Computed values

Formula, System, Functional, Remark, "Arrhenius activation energy of the gaseous product's desorption step, 250 °C [eV]", "Base-10 logarithm of the Arrhenius A factor for release of the gaseous product from the surface, in s⁻¹, at 250 °C", log10(k_des/s⁻¹) of the gaseous product at 250 °C
hydroxylated monoclinic ZrO2(-111) facet bearing 4.5 bridging OH groups per square nanometer, "reaction O-H* + RuCpEt(CO)2 → O-RuEt(CO)2* + CpH (RuCpEt(CO)2 = dicarbonyl(cyclopentadienyl)(ethyl)ruthenium), cell footprint 1.33 nm², gas pressure set to 10 Pa", transition-state theory on r²SCAN+rVV10, not checked against measurements, 0.87, 17.5, 9.1